Calculated properties

According to PBEsol, rutile-structured TiO₂ with 1 magnesium substituted for titanium and 1 missing oxygen atom per 12 formula units (lowest arrangement found, stress-free, space group Pm, the ideal rutile cell's axes a ≤ b, single domain at 0 K and fixed strain) (remark: the same calculation in r2SCAN+rVV10 missed its lab check; a very soft mode makes the permittivity uncertain along one axis; the cell is polar, so this may be a frozen ferroelectric's response; undoped rutile TiO2 comes out much too soft) has a smallest principal static dielectric constant εs,min of 116, a middle eigenvalue of the static dielectric tensor of 121 and a largest principal component of the total (electronic + ionic) static dielectric tensor of 313. At the rev-vdW-DF2 level, the reaction Rh(acac)(CO)2(g) + 5/2 H2(g) → Rh(s) + 4 CO(g) + 3 CH4(g) (acac: acetylacetonate) (remark: this method missed its lab check, putting depositions too far uphill) shows a ΔE_elec of reaction of 1.28 eV, a free energy change of the reaction at 200 °C, 1 bar of each gas of -1.34 eV, a free energy change of the reaction at 300 °C, 1 bar of each gas of -1.89 eV and a free energy change of the reaction at 400 °C, 1 bar of each gas of -2.42 eV.